When a metal with a share of the trapped electrons at an O vacancy (charge 0) in amorphous InGaZnO_x (In/Ga/Zn molar ratio 5/1/6) is calculated with LAK on r2SCAN geometries (remark: such values missed their lab check, which had only other elements; a learned potential made the glass; some sites may ionize in a larger cell; some sites include a lasting rearrangement of the glass), the mean absolute nuclear quadrupole coupling constant C_Q of indium-115 across the 3 sites with 5 bonded oxygen neighbours is 213 MHz.
When a metal with a share of the trapped electrons at an O vacancy (charge 0) in amorphous InGaZnO_x (In/Ga/Zn molar ratio 2/1/2) is calculated with HSE06 on r2SCAN geometries (remark: such values missed their lab check, which had only other elements; a learned potential made the glass; some sites may ionize in a larger cell), the mean absolute nuclear quadrupole coupling constant C_Q of indium-115 across the 5 sites with 5 bonded oxygen neighbours is 159 MHz.